1. Si vacancy near the SiO2 interface on both polar faces of 4H-SiC (model 3), 5.8 Å into 4H-SiC from interface 1 (Si face, (0001), 4H-SiC/SiO2), site bonded to 4 C: TASK (remark: one site in one model; shallow levels aren't counted; the defect moves or rebonds away from this site; includes a wider rearrangement of the stack) thermodynamically stable charge state with EF at the 4H-SiC valence band maximum 2 e, q(EF = EC), 4H-SiC -3 e